PBEsol+DMFT predicts that gupeiite (triiron silicide) has a largest lasting moment of a d shell in the paramagnet of 2.359 μB and a largest instantaneous moment of a d shell of 2.621 μB.

r²SCAN predicts that PdRh3Y4 (space group P4/mmm, tetragonal) has a lattice constant a of 4.830 Å, a lattice constant c of 6.958 Å, a density of 7.885 g/cm³ and a mean distance to the nearest neighbour of 2.970 Å.

TM gives BaAl2ZrO6 (space group P-3m1) a hole mass (harmonic mean over directions) of 1.386 m_e.

r²SCAN gives Sc2LuS4 (space group C2/m, monoclinic) a lowest optical phonon at the zone centre (negative if imaginary) of 114.6 cm⁻¹.

MS0 predicts that CuLuGe (space group P63mc, hexagonal) has a formation energy of -0.69 eV per atom.

HSE predicts that Al2Co3Ge (space group Cmmm, orthorhombic) has a volume of 11.5 Å³ per atom.

r²SCAN+SOC gives Ga2AlMo3Sb3 (space group Fmm2, orthorhombic) (biaxial ε∥ = -0.8%, (100) plane) a volume of 16.9 Å³ per atom.

r²SCAN gives Al3PBiSb (space group P3m1, trigonal) a density of 4.520 g/cm³, a mean distance to the nearest neighbour of 2.545 Å, a lattice constant a of 4.242 Å, a lattice constant c of 20.87 Å and a mean distance from the Bi site to its 4 nearest neighbours of 2.683 Å.

LDA gives VF2Cl2 (space group P2/c, monoclinic) (under 6 GPa pressure) a density of states within about 0.2 eV of the Fermi level of 0.660 states/eV per atom, a spin polarisation near the Fermi level of 100 % and a largest spin moment on one atom of 1.129 μB.

r²SCAN+D3(BJ)+SOC predicts that GaAl3N2Bi2 (space group Cmm2, orthorhombic) (constrained to the GaAl3N2Sb2 lattice) has a density of states within about 0.2 eV of the Fermi level of 0.221 states/eV per atom.

r²SCAN gives Ru2Sc3Si (space group P4/mmm, tetragonal) (constrained to the Sc3Ru2Ga lattice) a resistivity times mean free path, ρλ (along c) of 28.23 10⁻¹⁶ Ω m².

SevenNet-0+D3(BJ) (machine-learned potential) predicts that Bi3AsSe6 (space group R3m) (+2% biaxial strain in the (0001) plane) has a lowest optical phonon at the zone centre (negative if imaginary) of -62.66 cm⁻¹.

MS1 predicts that Zn3Ca (space group Pm-3m, cubic) has a volume of 20.3 Å³ per atom.

GGA-PBEsol predicts that Sb2O2S (space group C2/c, monoclinic) has a calculated band gap of 0.82 eV.

PBEsol+DMFT gives Hf2NbC2 (space group R-3m) a largest lasting moment of a d shell in the paramagnet of 0.068 μB, a largest instantaneous moment of a d shell of 1.659 μB and a mass enhancement of the quasiparticles of 1.017.

LDA predicts that TcKRb2O4 (space group I-4, tetragonal) (under 2.5 GPa pressure) has a calculated band gap of 0.90 eV.